{"compound": "MnTe2S6", "space_group": "C2/m, monoclinic", "system": "neutral Te_{i} defect, 27-atom cell, from the pure elements", "method": "LDA", "remark": "doubtful: it includes the strain energy of another functional's geometry", "defect formation energy [eV]": 1.3}
{"compound": "CrHfCN", "space_group": "Cm, monoclinic", "method": "PBEsol", "calculated energy of the lowest unoccupied state relative to the highest occupied state [eV]": 0.000}
{"compound": "TiCu2Al", "space_group": "P63/mmc", "method": "PET-OMAD-S (machine-learned potential)", "formation enthalpy [eV/atom]": -0.3}
{"compound": "HfSn2S6", "space_group": "P-31m, trigonal", "system": "nanosheet, 3 layers", "method": "HSE06+D3", "cleavage energy [J/m^2]": 0.2}
{"compound": "RuPtNi3Al5", "space_group": "P4mm, tetragonal", "system": "(110) slab, 6.3 Å film", "method": "HSE06", "calculated VBM–CBM gap [eV]": 0.0}
{"compound": "ordered GaTe0.5S0.5", "space_group": "P63mc, hexagonal", "system": "nanosheet, 2 layers", "method": "GW (G0W0 from r²SCAN)", "calculated VBM–CBM gap [eV]": 1.8}
{"compound": "WMo2Ge4Si2", "space_group": "Fmm2, orthorhombic", "method": "MACE-MPA-0 (machine-learned potential)", "formation enthalpy [eV/atom]": -0.2}
{"compound": "Ba3Ta2TiO9", "space_group": "P-3m1", "system": "neutral Ta vacancy, 45-atom cell", "method": "r²SCAN+SOC", "density of electronic states g(E) within roughly 0.4 eV on either side of the Fermi level [states/eV per atom]": 0.148}
{"compound": "L11 PtCu", "system": "Sn_{Pt} defect, 6.25% Sn", "method": "r²SCAN+SOC", "density of electronic states g(E) within roughly 0.4 eV on either side of the Fermi level [states/eV per atom]": 0.462}
{"compound": "Hf2Nb2TiC5", "space_group": "R-3m, rhombohedral", "system": "Zr_{Hf} defect, 25% Zr", "method": "PBEsol", "density of electronic states g(E) within roughly 0.4 eV on either side of the Fermi level [states/eV per atom]": 0.260}
{"compound": "Yb3InC", "space_group": "Pm-3m, cubic", "system": "Mg_{In} defect, 1 in 8", "method": "HSE06", "ΔE_sub [eV]": 0.7}
{"compound": "Fe2CoPt2Ni", "space_group": "P4mm, tetragonal", "method": "PET-OMat-S (machine-learned potential)", "remark": "without LO-TO splitting", "ω_max(Γ) [cm⁻¹]": 252}
{"compound": "Cs2LiSb", "space_group": "Cmcm", "method": "PET-OMat-S (machine-learned potential)", "G_Hill [GPa]": 4.37, "modulus of elasticity (Hill average) [GPa]": 11.62, "Poisson's ratio (Hill)": 0.330, "aggregate compressional wave velocity V_P [km/s]": 2.171, "transverse wave speed c_T in a polycrystalline solid [km/s]": 1.092, "Debye temperature from elastic constants [K]": 102.7}
{"compound": "CoI3", "space_group": "C2/m, monoclinic", "system": "neutral V_{I} defect (site 1 of 2), 32-atom cell", "method": "rVV10", "remark": "doubtful: the moment doesn't fit the electron count, so bands are partly filled on this k-mesh", "total spin magnetic moment of the cell [μB]": 2.155, "max. atomic spin moment m_s [μB]": 0.991}
{"compound": "Sc3InGaN5", "space_group": "R3m", "system": "Ge substituting for In, 1 in 4", "method": "HSE06", "calculated widest gap in the density of states around E_F [eV]": 1.503, "calculated energy of the lowest unoccupied state relative to the highest occupied state [eV]": 0.000}
{"compound": "YMnFeSi2", "space_group": "I-4m2", "system": "(100) surface, 5.8 Å film", "method": "PBEsol", "surface energy σ [J/m^2]": 2.4}
{"compound": "Hf2ZnC", "space_group": "R-3m, rhombohedral", "system": "(11-20) slab, 9.7 Å film", "method": "HSE06", "vacuum work function [eV]": 3.2}
{"compound": "stishovite (silica)", "space_group": "P42/mnm, tetragonal", "observed": "C44 = 252 GPa (stishovite (rutile structure), 298 K), Poisson's ratio = 0.217 (stishovite), longitudinal speed of sound = 11.92 km/s (stishovite, 300 K), transverse speed of sound = 7.36 km/s (stishovite, 298 K, isotropic average from elastic moduli), Debye temperature = 1152 K (stishovite, 298 K)", "method": "rigid-ion Morse (force field)", "stiffness matrix element C44 [GPa]": 129.3, "Poisson's ratio (Hill)": 0.291, "aggregate compressional wave velocity V_P [km/s]": 11.09, "transverse wave speed c_T in a polycrystalline solid [km/s]": 6.024, "Debye temperature from elastic constants [K]": 986.2}
{"compound": "gamma-nickel orthosilicate", "system": "P_{Ni} defect, 1 in 8", "method": "r2SCAN", "total spin magnetic moment of the cell [μB]": 13, "max. atomic spin moment m_s [μB]": 1.699}
{"compound": "ordered Mg0.5Cd0.5S", "space_group": "P3m1, trigonal", "system": "neutral V_{Mg} defect (site 2 of 3), 48-atom cell", "method": "revTPSS", "calculated widest gap in the density of states around E_F [eV]": 1.992, "calculated energy of the lowest unoccupied state relative to the highest occupied state [eV]": 0.000}
{"compound": "CaAu2GaGe", "space_group": "P4/nmm, tetragonal", "system": "neutral Au_{Ge} defect, 30-atom cell", "method": "r²SCAN+SOC", "density of electronic states g(E) within roughly 0.4 eV on either side of the Fermi level [states/eV per atom]": 0.393}
{"compound": "La2Cu2P3", "space_group": "P-1, triclinic", "system": "S_{P} defect (8-fold site), 1 in 12", "method": "r²SCAN+SOC", "remark": "doubtful: it includes the strain energy of another functional's geometry", "ΔE_sub [eV]": -0.8}
{"compound": "ZrMo2VS8", "space_group": "Imm2, orthorhombic", "system": "W_{Mo} defect, 1 in 4", "method": "r²SCAN+D3(BJ)", "lattice constant a [Å]": 3.268, "b [Å]": 24.33, "c-axis lattice parameter [Å]": 5.666, "mean dopant-site bond length (CN = 6) [Å]": 2.418, "volume change per atom [%]": 0.078}
{"compound": "NiCuAl3", "space_group": "R3m, rhombohedral", "method": "SevenNet-0 (machine-learned potential)", "formation enthalpy [eV/atom]": -0.3}
{"compound": "LaBi2AlO6", "space_group": "R3, rhombohedral", "system": "Sr_{La} defect, 1 in 4", "method": "r2SCAN", "total spin magnetic moment of the cell [μB]": 1, "max. atomic spin moment m_s [μB]": 0.133}
{"compound": "K2LiScCl6", "space_group": "I4/m", "system": "Tl substituting for K, 1 in 10", "method": "RS-DDH", "calculated widest gap in the density of states around E_F [eV]": 6.776, "calculated energy of the lowest unoccupied state relative to the highest occupied state [eV]": 6.776}
{"compound": "CaMn4Al8", "space_group": "I4/mmm, tetragonal", "system": "neutral Al_{Mn} defect, 26-atom cell", "method": "PBEsol", "remark": "not the ground state; doubtful", "density of electronic states g(E) within roughly 0.4 eV on either side of the Fermi level [states/eV per atom]": 0.659}
{"compound": "VGe", "space_group": "P213", "system": "(001) surface, 7.2 Å film", "method": "r2SCAN", "vacuum work function [eV]": 4.3}
{"compound": "Ti2MoAl3", "system": "(100) slab, about 8 Å thick (on the ordered crystal's own axes), with Ga for the outermost Al", "method": "HSE06", "calculated VBM–CBM gap [eV]": 0.0}
{"compound": "YAgSe2", "space_group": "P-421m, tetragonal", "system": "(001) slab, 12.8 Å film", "method": "LDA", "calculated VBM–CBM gap [eV]": 1.4}
{"compound": "MgIn2Ga", "space_group": "I-4m2, tetragonal", "system": "(110) slab, 8.8 Å film", "method": "PBEsol", "surface energy σ [J/m^2]": 0.6}
{"compound": "ordered Cd0.4Zn0.6S0.4Te0.6", "space_group": "Cm, monoclinic", "method": "HSE06", "calculated widest gap in the density of states around E_F [eV]": 0.961, "calculated energy of the lowest unoccupied state relative to the highest occupied state [eV]": 0.961}